Simulation summary

TlScS2O8 (space group P-3m1, no. 164)
functional: r2SCAN
mean Bader charge (Tl): 0.90 e
mean Bader charge (Sc): 2.24 e
mean Bader charge (S): 4.14 e
mean Bader charge (O): -1.43 e

Au3Sr2Ba2 (space group I213, no. 199)
functional: r2SCAN
mean Bader charge (Ba): 1.15 e
mean Bader charge (Sr): 1.32 e
mean Bader charge (Au): -1.64 e

CsTi2P3O10F4 (space group P2/c, no. 13)
functional: r2SCAN
mean Bader charge (Cs): 0.96 e
mean Bader charge (Ti): 2.50 e
mean Bader charge (P): 3.92 e
mean Bader charge (O): -1.47 e
mean Bader charge (F): -0.76 e

Sc2ZrSb3 (space group I4/mmm)
functional: r2SCAN+rVV10
mean Bader charge (Sc): 1.56 e
mean Bader charge (Zr): 1.55 e
mean Bader charge (Sb): -1.56 e

InPd7Ca2P3 (space group I-4m2, no. 119)
functional: r2SCAN
mean Bader charge (Ca): 1.44 e
mean Bader charge (Pd): -0.33 e
mean Bader charge (In): 0.79 e
mean Bader charge (P): -0.45 e

Pd3Co (space group R-3m, no. 166)
functional: r2SCAN
mean Bader charge (Co): 0.41 e
mean Bader charge (Pd): -0.14 e

Cu2BaP4 (space group Fddd, no. 70)
functional: r2SCAN
mean Bader charge (Ba): 1.39 e
mean Bader charge (Cu): 0.23 e
mean Bader charge (P): -0.46 e

NbVAl (space group Imma)
functional: r2SCAN
mean Bader charge (Nb): 0.37 e
mean Bader charge (V): -0.17 e
mean Bader charge (Al): -0.20 e

Sc2MnAg (space group P4/mmm)
functional: r2SCAN
mean Bader charge (Sc): 1.40 e
mean Bader charge (Mn): -1.25 e
mean Bader charge (Ag): -1.54 e

BaBiO3 (space group R-3)
functional: r2SCAN
mean Bader charge (Ba): 1.59 e
mean Bader charge (Bi): 2.15 e
mean Bader charge (O): -1.25 e

VAuI6 (space group C2/m, no. 12)
functional: r2SCAN+U+rVV10
mean Bader charge (Au): 0.16 e
mean Bader charge (V): 1.40 e
mean Bader charge (I): -0.26 e

RbBiMgSe3 (space group P21/m)
functional: r2SCAN+rVV10
mean Bader charge (Rb): 0.82 e
mean Bader charge (Bi): 1.15 e
mean Bader charge (Mg): 1.64 e
mean Bader charge (Se): -1.20 e

Ir2TiZrLa2 (space group Ibam, no. 72)
functional: r2SCAN
mean Bader charge (La): 1.18 e
mean Bader charge (Zr): 1.38 e
mean Bader charge (Ti): 1.34 e
mean Bader charge (Ir): -2.54 e

Y17Mg11Pt8 (space group Pmmm)
functional: r2SCAN
mean Bader charge (Y): 1.41 e
mean Bader charge (Mg): -0.15 e
mean Bader charge (Pt): -2.79 e

Cm4Rh3Cu (space group Pmm2)
functional: r2SCAN
mean Bader charge (Cm): 1.18 e
mean Bader charge (Rh): -1.30 e
mean Bader charge (Cu): -0.82 e

AuSb (space group Cmcm, no. 63)
functional: r2SCAN+rVV10
mean Bader charge (Au): -0.53 e
mean Bader charge (Sb): 0.53 e